First-principles data

orthorhombic Nb$_2$Ru$_5$Ir [Pmmm] by r²SCAN -> E$_{form}$ -0.26 eV/atom
Sb4TeSe3I4 [P3m1] by TM (remark: doubtful: it includes the strain energy of another functional's geometry) -> E$_{form}$ -0.40 eV/atom
cubic MoPt$_{12}$ [Im$\bar{3}$] by PBEsol -> E$_{form}$ -0.04 eV/atom
VFe2Al [P4/mmm] by PET-OMat-S (machine-learned potential) -> E$_{form}$ -0.36 eV/atom